Calculations on the Zn 2p core level of wurtzite ZnS (space group P63mc) (reference: zinc, in space group 194) with r²SCAN yield a binding energy from the valence band top of 1020.98 eV, a binding energy shift of -0.82 eV, an initial state part of the shift of -2.08 eV and a screening part of the shift of 1.26 eV. Calculations on the Ru 3d core level of Ru2Si3 (space group Pbcn) (reference: ruthenium, in space group 194) with r²SCAN yield a binding energy from the valence band top of 279.93 eV, a binding energy shift of -0.07 eV, an initial state part of the shift of -0.61 eV and a screening part of the shift of 0.55 eV. Calculations on In 3d5/2 in CuIn<sub>2</sub>AsTe<sub>2</sub> (space group I-4m2) with HSE06 yield a binding energy from the valence band top of 441.77 eV. Calculations on O 1s in Ge<sub>3</sub>Sb<sub>2</sub>O<sub>9</sub> (space group P6<sub>3</sub>/m) with HSE06 yield a binding energy from the valence band top of 528.38 eV. Calculations on O 1s in Ba<sub>2</sub>WO<sub>5</sub> (space group Pnma) with HSE06 yield a binding energy from the valence band top of 526.45 eV. With r²SCAN, we obtain for the W 4f core level of scheelite-type BaWO4 (space group I41/a) (reference: tungsten, in space group 229) a binding energy from the valence band top of 32.24 eV, a binding energy shift of 0.84 eV, an initial state part of the shift of -1.29 eV and a screening part of the shift of 2.13 eV. Calculations on the Ge 3d core level of GeSe2 (space group Fdd2) (reference: germanium, in space group 227) with r²SCAN yield a binding energy from the valence band top of 29.74 eV, a binding energy shift of 0.38 eV, an initial state part of the shift of 0.02 eV and a screening part of the shift of 0.36 eV. With r2SCAN+U, we obtain for Ca 2p3/2 in Ca<sub>6</sub>MoO<sub>8</sub> (space group I4/mmm) a binding energy from the valence band top of 347.19 eV. Calculations on the Nb 3d5/2 core level of Ba5Nb4O15 (space group P-3m1) with HSE06 yield a binding energy from the valence band top of 202.81 eV. With HSE06, we obtain for K 2p3/2 in KSrPuF<sub>6</sub> (space group P-31c) a binding energy from the valence band top of 291.88 eV. With HSE06, we obtain for Al 2p3/2 in silver aluminium telluride (space group I-42d) a binding energy from the valence band top of 73.43 eV. With r²SCAN, we obtain for P 2p in BaFe<sub>2</sub>(PO<sub>4</sub>)<sub>2</sub> (space group P1) (reference: CoP, in space group 62) a binding energy from the valence band top of 133.46 eV, a binding energy shift of 3.96 eV, an initial state part of the shift of 1.51 eV and a screening part of the shift of 2.45 eV.